* wurtzite AlN with compensating vacancies on 4.17% of the cation sites and compensating vacancies on 4.17% of the N sites, stress-free, Al46N46 cell, single domain: PBEsol piezoelectric modulus d33 7.6 pm/V, piezoelectric modulus d31 -2.9 pm/V, piezoelectric modulus d15 -2.8 pm/V, film piezoelectric modulus d33,f under substrate clamping, along c 5.61 pm/V
* HfO2 (polar orthorhombic Pca2₁) doped with Be on 3.12% of the cation sublattice and charge-balanced by vacancies on 1.56% of O sites, at zero stress, single quasirandom Hf31BeO63 supercell without domain walls, tensor axes: 1 long axis, 3 along P (P = 0 in fluorite): LDA (remark: not checked against measurements) piezoelectric modulus d33 -3.6 pm/V, piezoelectric modulus d31 -1.0 pm/V, piezoelectric modulus d32 -2.1 pm/V, piezoelectric modulus d15 -0.8 pm/V, piezoelectric modulus d24 7.3 pm/V, film piezoelectric modulus d33,f under substrate clamping, along c -4.68 pm/V
* wurtzite Al0.75Sc0.25N carrying Ca on the cation sublattice at 2.08% site occupancy and O on the anion sublattice at 2.08% site occupancy, σ = 0, monodomain, single SQS configuration, Al35Sc12CaN47O: LDA (remark: the same calculation in r2SCAN+rVV10 missed its lab check) piezoelectric modulus d33 20.6 pm/V, piezoelectric modulus d31 -7.6 pm/V, piezoelectric modulus d15 -3.3 pm/V, film piezoelectric modulus d33,f under substrate clamping, along c 11.37 pm/V
* polar orthorhombic (Pca21) ZrO2 with 12.5% Ce on the cation sites, the dopants clustered on neighbouring sites, mechanically free, Zr28Ce4O64 cell, monodomain, long axis as 1, polarization as 3, sign of P taken from the fluorite reference: PBEsol (remark: not checked against measurements) piezoelectric modulus d33 -3.1 pm/V, piezoelectric modulus d31 -1.4 pm/V, piezoelectric modulus d32 -2.9 pm/V, piezoelectric modulus d15 -1.9 pm/V, piezoelectric modulus d24 10.2 pm/V, film piezoelectric modulus d33,f under substrate clamping, along c -4.61 pm/V
* wurtzite AlN with Mg on 8.33% of the cation sites and Hf on 8.33% of the cation sites, stress-free, one quasi-random Al40Mg4Hf4N48 cell, single domain: r2SCAN (remark: the same calculation in r2SCAN+rVV10 missed its lab check) piezoelectric modulus d33 8.5 pm/V, piezoelectric modulus d31 -3.2 pm/V, piezoelectric modulus d15 -2.6 pm/V, film piezoelectric modulus d33,f under substrate clamping, along c 6.06 pm/V
* polar orthorhombic (Pca21) HfO2 with Si on 3.12% of the cation sites and Sn on 3.12% of the cation sites, stress-free, one quasi-random Hf30SiSnO64 cell, single domain, axis 1 the long one and 3 along the polarization as counted from fluorite: r2SCAN+rVV10 (remark: not checked against measurements) piezoelectric modulus d33 -2.6 pm/V, piezoelectric modulus d31 -6.4 pm/V, piezoelectric modulus d32 -1.8 pm/V, piezoelectric modulus d15 -6.2 pm/V, piezoelectric modulus d24 11.4 pm/V, film piezoelectric modulus d33,f under substrate clamping, along c -4.45 pm/V
* Pca21-phase ZrO2 doped with 3.12% La and 3.12% Gd (cation-site basis) and containing 1.56% compensating O vacancies (O-site basis), at zero stress, single quasirandom Zr30LaGdO63 supercell without domain walls, tensor axes: 1 long axis, 3 along P (P = 0 in fluorite): HSE06 (remark: not checked against measurements) piezoelectric modulus d33 -1.9 pm/V, piezoelectric modulus d31 -3.7 pm/V, piezoelectric modulus d32 -3.2 pm/V, piezoelectric modulus d15 -4.2 pm/V, piezoelectric modulus d24 7.2 pm/V, film piezoelectric modulus d33,f under substrate clamping, along c -3.94 pm/V
* wurtzite Al0.67Sc0.33N carrying Hf on the cation sublattice at 4.17% site occupancy and C on the anion sublattice at 4.17% site occupancy, σ = 0, monodomain, single SQS configuration, Al30Sc16Hf2C2N46: r2SCAN (remark: the same calculation in r2SCAN+rVV10 missed its lab check) piezoelectric modulus d33 25.9 pm/V, piezoelectric modulus d31 -9.0 pm/V, piezoelectric modulus d15 -1.7 pm/V, film piezoelectric modulus d33,f under substrate clamping, along c 13.96 pm/V
* Hf0.25Zr0.75O2 (polar orthorhombic Pca2₁) doped with Sc on 6.25% of the cation sublattice and charge-balanced by vacancies on 1.56% of O sites, at zero stress, single quasirandom Zr23Hf7Sc2O63 supercell without domain walls, tensor axes: 1 long axis, 3 along P (P = 0 in fluorite): PBEsol (remark: not checked against measurements) piezoelectric modulus d33 -2.0 pm/V, piezoelectric modulus d31 -1.9 pm/V, piezoelectric modulus d32 -2.8 pm/V, piezoelectric modulus d15 -2.6 pm/V, piezoelectric modulus d24 9.3 pm/V, film piezoelectric modulus d33,f under substrate clamping, along c -3.53 pm/V
* polar orthorhombic (Pca21) Hf0.5Zr0.5O2 with Pb on 9.38% of the cation sites and compensating vacancies on 4.69% of the O sites, stress-free, one quasi-random Zr15Hf14Pb3O61 cell, single domain, axis 1 the long one and 3 along the polarization as counted from fluorite: HSE06 (remark: not checked against measurements) piezoelectric modulus d33 -2.7 pm/V, piezoelectric modulus d31 -3.6 pm/V, piezoelectric modulus d32 -6.4 pm/V, piezoelectric modulus d15 -9.3 pm/V, piezoelectric modulus d24 6.1 pm/V, film piezoelectric modulus d33,f under substrate clamping, along c -5.36 pm/V
* wz-AlN with a cation-site Sc concentration of 27.1%, σ = 0, monodomain, single SQS configuration, Al35Sc13N48: HSE06 piezoelectric modulus d33 15.8 pm/V, piezoelectric modulus d31 -5.8 pm/V, piezoelectric modulus d15 -2.4 pm/V, film piezoelectric modulus d33,f under substrate clamping, along c 9.41 pm/V
* Zn and Hf co-doped wurtzite AlN (4.17% and 4.17% of cation sites, respectively), σ = 0, monodomain, single SQS configuration, Al44Zn2Hf2N48: LDA (remark: the same calculation in r2SCAN+rVV10 missed its lab check) piezoelectric modulus d33 7.3 pm/V, piezoelectric modulus d31 -3.0 pm/V, piezoelectric modulus d15 -3.3 pm/V, film piezoelectric modulus d33,f under substrate clamping, along c 5.21 pm/V
* polar orthorhombic (Pca21) ZrO2 with Sc on 3.12% of the cation sites and Ta on 3.12% of the cation sites, stress-free, one quasi-random Zr30ScTaO64 cell, single domain, axis 1 the long one and 3 along the polarization as counted from fluorite: r2SCAN (remark: not checked against measurements) piezoelectric modulus d33 -1.8 pm/V, piezoelectric modulus d31 -4.3 pm/V, piezoelectric modulus d32 -2.9 pm/V, piezoelectric modulus d15 -4.0 pm/V, piezoelectric modulus d24 8.5 pm/V, film piezoelectric modulus d33,f under substrate clamping, along c -3.93 pm/V
* wz-Al0.67Sc0.33N with a cation-site Gd concentration of 4.17%, σ = 0, monodomain, single SQS configuration, Al30Sc16Gd2N48: r2SCAN+rVV10 (remark: this method missed its lab check) piezoelectric modulus d33 25.2 pm/V, piezoelectric modulus d31 -9.1 pm/V, piezoelectric modulus d15 -2.6 pm/V, film piezoelectric modulus d33,f under substrate clamping, along c 12.98 pm/V
* wurtzite AlN with Gd on 41.7% of the cation sites, stress-free, one quasi-random Al28Gd20N48 cell, single domain: r2SCAN+rVV10 (remark: this method missed its lab check) piezoelectric modulus d33 19.1 pm/V, piezoelectric modulus d31 -9.0 pm/V, piezoelectric modulus d15 -7.6 pm/V, film piezoelectric modulus d33,f under substrate clamping, along c 9.05 pm/V
* wurtzite Al0.67Sc0.33N with Ga on 50% of the cation sites, stress-free, one quasi-random Ga24Sc16Al8N48 cell, single domain: PBEsol (remark: the same calculation in r2SCAN+rVV10 missed its lab check) piezoelectric modulus d33 15.3 pm/V, piezoelectric modulus d31 -5.9 pm/V, piezoelectric modulus d15 -3.4 pm/V, film piezoelectric modulus d33,f under substrate clamping, along c 8.60 pm/V
* wurtzite AlN with Zn on 4.17% of the cation sites and V on 2.08% of the cation sites, stress-free, one quasi-random Al45Zn2VN48 cell, single domain: r2SCAN+rVV10 (remark: this method missed its lab check) piezoelectric modulus d33 5.4 pm/V, piezoelectric modulus d31 -2.2 pm/V, piezoelectric modulus d15 -2.5 pm/V, film piezoelectric modulus d33,f under substrate clamping, along c 4.06 pm/V
* Pca21-phase Hf0.5Zr0.5O2 doped with 6.25% Gd and 3.12% Ce (cation-site basis) and containing 1.56% compensating O vacancies (O-site basis), at zero stress, single quasirandom Zr15Hf14Gd2CeO63 supercell without domain walls, tensor axes: 1 long axis, 3 along P (P = 0 in fluorite): PBEsol (remark: not checked against measurements) piezoelectric modulus d33 -2.3 pm/V, piezoelectric modulus d31 -1.2 pm/V, piezoelectric modulus d32 -2.9 pm/V, piezoelectric modulus d15 -1.7 pm/V, piezoelectric modulus d24 9.2 pm/V, film piezoelectric modulus d33,f under substrate clamping, along c -3.68 pm/V
* Ca and Ge co-doped wurtzite AlN (4.17% and 4.17% of cation sites, respectively), σ = 0, monodomain, single SQS configuration, Al44Ca2Ge2N48: HSE06 (remark: the same calculation in r2SCAN+rVV10 missed its lab check) piezoelectric modulus d33 5.6 pm/V, piezoelectric modulus d31 -2.3 pm/V, piezoelectric modulus d15 -3.0 pm/V, film piezoelectric modulus d33,f under substrate clamping, along c 4.19 pm/V
* polar o-HfO2 co-doped with cation-site Nb (6.25%) and anion-site N (3.12%), at zero stress, single quasirandom Hf30Nb2O62N2 supercell without domain walls, tensor axes: 1 long axis, 3 along P (P = 0 in fluorite): PBEsol (remark: not checked against measurements) piezoelectric modulus d33 -1.6 pm/V, piezoelectric modulus d31 -3.5 pm/V, piezoelectric modulus d32 -2.2 pm/V, piezoelectric modulus d15 -3.5 pm/V, piezoelectric modulus d24 8.5 pm/V, film piezoelectric modulus d33,f under substrate clamping, along c -3.34 pm/V
* wz-AlN with a cation-site B concentration of 8.33%, σ = 0, monodomain, single SQS configuration, Al44B4N48: PBEsol (remark: the same calculation in r2SCAN+rVV10 missed its lab check) piezoelectric modulus d33 5.5 pm/V, piezoelectric modulus d31 -2.3 pm/V, piezoelectric modulus d15 -2.5 pm/V, film piezoelectric modulus d33,f under substrate clamping, along c 4.12 pm/V
* Mg and Zr co-doped wurtzite Al0.75Sc0.25N (4.17% and 4.17% of cation sites, respectively), σ = 0, monodomain, single SQS configuration, Al32Sc12Zr2Mg2N48: r2SCAN (remark: the same calculation in r2SCAN+rVV10 missed its lab check) piezoelectric modulus d33 17.5 pm/V, piezoelectric modulus d31 -6.4 pm/V, piezoelectric modulus d15 -2.7 pm/V, film piezoelectric modulus d33,f under substrate clamping, along c 10.22 pm/V
* wz-GaN with a cation-site Gd concentration of 25%, σ = 0, monodomain, single SQS configuration, Ga36Gd12N48: r2SCAN (remark: the same calculation in r2SCAN+rVV10 missed its lab check) piezoelectric modulus d33 9.1 pm/V, piezoelectric modulus d31 -4.2 pm/V, piezoelectric modulus d15 -4.9 pm/V, film piezoelectric modulus d33,f under substrate clamping, along c 5.35 pm/V
* Ca and Hf co-doped wurtzite Al0.67Sc0.33N (2.08% and 2.08% of cation sites, respectively), σ = 0, monodomain, single SQS configuration, Al30Sc16HfCaN48: r2SCAN (remark: the same calculation in r2SCAN+rVV10 missed its lab check) piezoelectric modulus d33 22.8 pm/V, piezoelectric modulus d31 -8.2 pm/V, piezoelectric modulus d15 -2.3 pm/V, film piezoelectric modulus d33,f under substrate clamping, along c 12.22 pm/V
* Zn and Zr co-doped wurtzite AlN (25% and 25% of cation sites, respectively), σ = 0, monodomain, single SQS configuration, Al24Zn12Zr12N48: r2SCAN+rVV10 (remark: this method missed its lab check) piezoelectric modulus d33 23.2 pm/V, piezoelectric modulus d31 -8.4 pm/V, piezoelectric modulus d15 -3.6 pm/V, film piezoelectric modulus d33,f under substrate clamping, along c 13.12 pm/V
* vacancy-compensated Mg-doped wurtzite AlN (Mg on 6.25% of cation sites, vacancies on 2.08% of N sites), σ = 0, monodomain, single SQS configuration, Al45Mg3N47: LDA (remark: the same calculation in r2SCAN+rVV10 missed its lab check) piezoelectric modulus d33 7.4 pm/V, piezoelectric modulus d31 -2.9 pm/V, piezoelectric modulus d15 -3.6 pm/V, film piezoelectric modulus d33,f under substrate clamping, along c 5.43 pm/V
* wz-GaN with a cation-site Nd concentration of 4.17%, σ = 0, monodomain, single SQS configuration, Ga46Nd2N48: r2SCAN (remark: the same calculation in r2SCAN+rVV10 missed its lab check) piezoelectric modulus d33 3.0 pm/V, piezoelectric modulus d31 -1.5 pm/V, piezoelectric modulus d15 -3.5 pm/V, film piezoelectric modulus d33,f under substrate clamping, along c 2.15 pm/V
* Li and Ti co-doped wurtzite AlN (8.33% and 16.7% of cation sites, respectively), σ = 0, monodomain, single SQS configuration, Al36Ti8Li4N48: r2SCAN (remark: the same calculation in r2SCAN+rVV10 missed its lab check) piezoelectric modulus d33 10.3 pm/V, piezoelectric modulus d31 -3.6 pm/V, piezoelectric modulus d15 -2.0 pm/V, film piezoelectric modulus d33,f under substrate clamping, along c 7.22 pm/V
* polar orthorhombic (Pca21) Hf0.5Zr0.5O2 with Si on 3.12% of the cation sites and uncompensated vacancies on 3.12% of the O sites, stress-free, one quasi-random Zr16Hf15SiO62 cell, single domain, axis 1 the long one and 3 along the polarization as counted from fluorite: r2SCAN (remark: not checked against measurements) piezoelectric modulus d33 -1.0 pm/V, piezoelectric modulus d31 -3.8 pm/V, piezoelectric modulus d32 -3.3 pm/V, piezoelectric modulus d15 -3.1 pm/V, piezoelectric modulus d24 7.0 pm/V, film piezoelectric modulus d33,f under substrate clamping, along c -3.08 pm/V
* wurtzite Al0.75Sc0.25N carrying Be on the cation sublattice at 8.33% site occupancy and O on the anion sublattice at 8.33% site occupancy, σ = 0, monodomain, single SQS configuration, Al32Sc12Be4N44O4: LDA (remark: the same calculation in r2SCAN+rVV10 missed its lab check) piezoelectric modulus d33 21.1 pm/V, piezoelectric modulus d31 -7.3 pm/V, piezoelectric modulus d15 -2.2 pm/V, film piezoelectric modulus d33,f under substrate clamping, along c 12.86 pm/V
* polar orthorhombic (Pca21) HfO2 with Al on 3.12% of the cation sites and Nb on 3.12% of the cation sites, at zero stress, single quasirandom Hf30AlNbO64 supercell without domain walls, tensor axes: 1 long axis, 3 along P (P = 0 in fluorite): HSE06 (remark: not checked against measurements) piezoelectric modulus d33 -1.7 pm/V, piezoelectric modulus d31 -6.2 pm/V, piezoelectric modulus d32 -1.4 pm/V, piezoelectric modulus d15 -5.2 pm/V, piezoelectric modulus d24 6.2 pm/V, film piezoelectric modulus d33,f under substrate clamping, along c -3.53 pm/V
* wz-ZnO:Mg (50 at.% of cations) with Mg in unbroken [0001] columns, Zn24Mg24O48 supercell, cell relaxed to zero stress, no domain walls: r2SCAN+rVV10 (remark: this method missed its lab check) piezoelectric modulus d33 16.9 pm/V, piezoelectric modulus d31 -7.5 pm/V, piezoelectric modulus d15 -10.1 pm/V, film piezoelectric modulus d33,f under substrate clamping, along c 8.20 pm/V